Calculated properties

crystal & case & theory & remark & mean Bader charge ⟨q_Si⟩ of its bonding partners before the recoil [e] \\
\hline
(2×1)-reconstructed Si(100) surface with one H per dimer atom, of which 5.1 per nm² are then replaced with I & recoil ejection of I from the surface, I knocked outward at 0° to the surface normal, no atom higher, 1 I-Si bond to the substrate, 1.18 nm² supercell at 0 K & r²SCAN & Bader's method divides the host's own bonds unreliably & 0.51 \\